Simulation summary

crystal, case, functional, remark, "core-level C 1s binding energy (from the vacuum level of the adsorbate-free surface, calibrated to one measured line) [eV]"
clean monoclinic HfO2(001) slab, "C atom (in C2H5; bonded to 3 H and C) of reacted AlEt3 (split into C4H10Al (on Hf and O) and C2H5 (on Hf)), at a coverage of 0.95/nm²", HSE06 ΔSCF on r²SCAN+rVV10 geometries, "its lab check passed, but had no case like this; the surface is metastable, as it has a lower form; other products may be lower", 289.62
amorphous InGaZnO4 with 6.9 OH per nm², "C atom (in C4H13N2OSn; bonded to 3 H and N; C-N 1.48 Å; one of 2 alike) of the adsorbed product of the step O-Sn(NMe2)3* + H2O → O-Sn(NMe2)2(OH)* + HNMe2 (earlier: Sn(NMe2)4 binds at O-H and loses NMe2 as HNMe2), coverage 0.86 per nm²", PBEsol ΔSCF on r²SCAN+rVV10 geometries, "its lab check passed, but had no case like this; one small patch, and a learned potential made the glass; the surface is metastable, as it has a lower form; the product may have lower forms", 290.14